Simulation summary

Crystal & Case & Method & Remark & Result \\
\hline
bare rutile TiO2(110) & ordered monolayer of the carboxylic acid C12H24O2 (R-COOH → RCOO* + H*, R = undecyl, H* on a surface anion) & rev-vdW-DF2 & not checked against measurements; sensitive to the slab's thickness; a small difference, which magnifies errors & grafting energy per additional molecule between grafting densities of 2.61 and 3.49 nm⁻² (negative = favourable) -2.2 eV \\
bare Al(111) substrate & ordered monolayer of the phosphonic acid C6H2F5O3P (R-PO(OH)2 → RPO3H* + ½ H2, R = pentafluorophenyl) & rev-vdW-DF2 & not checked against measurements; a thicker slab binds a little more weakly; a small difference, which magnifies errors & grafting energy per additional molecule between grafting densities of 2.90 and 3.63 nm⁻² (negative = favourable) -3.3 eV; grafting energy per additional molecule between grafting densities of 3.63 and 4.15 nm⁻² (negative = favourable) -2.6 eV \\